First-principles data

cubic FeGe₂ (space group Fm3̄m, cubic); DFT (r2SCAN); interband ε2 (0.5 eV) 82; interband ε2 (0.75 eV) 54; interband ε2 (1 eV) 41; interband ε2 (1.25 eV) 36; interband ε2 (1.5 eV) 32; interband ε2 (2 eV) 27
hexagonal ScMg₂ (space group P6/mmm, hexagonal); DFT (r2SCAN); reflectance (450 nm) 47 %; reflectance (550 nm) 65 %; reflectance (633 nm) 66 %; reflectance (650 nm) 66 %
orthorhombic GePS (space group Pnna, orthorhombic); r²SCAN+rVV10; bulk over shear modulus 1.41; longitudinal sound speed 4.18 km/s; transverse sound speed 2.53 km/s; mean sound speed 2.79 km/s; Debye temperature 295 K; minimum lattice thermal conductivity 0.65 W/(m K)
rhombohedral Li₂MoCl₆ (space group R3̄, rhombohedral); r²SCAN+U+rVV10; other spins edge below the valence band top 0.69 eV; other spins edge above the conduction band bottom 1.30 eV
Ca2CoO4 (space group Immm); r²SCAN+U; permittivity at 633 nm (ε1) 3.8; permittivity at 633 nm (ε2) 5.6
cubic WRu₂Be (space group Fm3̄m, cubic); DFT (r2SCAN); absorption of a small sphere in water (400 to 700 nm) 4.4 μm²/μm³; absorption of a small sphere in water (700 to 1350 nm) 1.6 μm²/μm³
RaAu2(SO4)4 (space group C2/m); DFT (r2SCAN); energy above hull 0.0 meV/atom; cohesive energy 4.21 eV/atom; density 4.23 g/cm³; formation energy with spin-orbit coupling -1.365 eV/atom
TaNb2Se4S2 (space group Cm); r²SCAN+rVV10; field gradient Vzz (Ta) -16.6 ×10²¹ V/m²; field gradient's asymmetry (Ta) 0.14; quadrupole coupling size (Ta) 1271 MHz; highest NQR line (Ta) 272 MHz
SrAcAlS4 (space group P21/m); r²SCAN+rVV10; energy of formation -2.10 eV per atom
ZrNiSi2 (space group Cmcm); DFT (r2SCAN); elastic constant (C44) 73.9 GPa; elastic constant (C55) 104 GPa; elastic constant (C66) 91.5 GPa
orthorhombic CuSbSe (space group Pnma, orthorhombic), 121Sb Mössbauer parameters; DFT (r2SCAN); isomer shift against InSb (Sb) -1.91 mm/s; quadrupole coupling (Sb) 9.39 mm/s; field gradient Vzz (Sb) 21.4 ×10²¹ V/m²; field gradient's asymmetry (Sb) 1
hexagonal La₂Ni₂I (space group P6̄m2, hexagonal); r²SCAN+rVV10; mean Bader basin volume (La) 24.7 Å³; mean Bader basin volume (Ni) 18.5 Å³; mean Bader basin volume (I) 41.4 Å³
monoclinic TlAcI₄ (space group C2/m, monoclinic); r²SCAN with spin–orbit coupling; valence spin splitting 0.00 meV; valence spin splitting coefficient α 0.00 eV Å; conduction spin splitting 0.00 meV; conduction spin splitting coefficient α 0.00 eV Å
hexagonal SrNi₂Sn (space group P6₃/mmc, hexagonal), 119Sn Mössbauer parameters; DFT (r2SCAN); isomer shift against CaSnO3 or SnO2 (Sn) 1.54 mm/s; quadrupole splitting (Sn) -1.79 mm/s; field gradient Vzz (Sn) 21.7 ×10²¹ V/m²; field gradient's asymmetry (Sn) 0.00
cubic Sc₁₂Cu₆In (space group Im3̄, cubic); DFT (r2SCAN); reflectance (450 nm) 50 %; reflectance (550 nm) 58 %; reflectance (633 nm) 60 %; reflectance (650 nm) 61 %
tetragonal HfPt₅Zn₂ (space group I4/mmm, tetragonal); DFT (r2SCAN); reflectance (450 nm) 59 %; reflectance (550 nm) 52 %; reflectance (633 nm) 50 %; reflectance (650 nm) 50 %